Calculations on the (110) surface of 6H-SrIrO3 (C2/c) (ending in half a plane of Sr2Ir2 over O) with DFT-r2SCAN yield an average surface energy of the two slab faces of 1.11 J/m² and an azimuthally averaged mean surface stress (tensile > 0) of 0.2 N/m. With r²SCAN with HSE06 band edges, we obtain for the Tb_Y defect in Y₃O₄Br (Cmcm) (8f site at (0, 0.31, 0.6), most favorable growth conditions for the defect) a formation energy at the VBM for charge state 0 of 0.07 eV, a formation energy at the VBM for charge state -1 of 6.00 eV and a formation energy at the VBM for charge state -2 of 12.40 eV.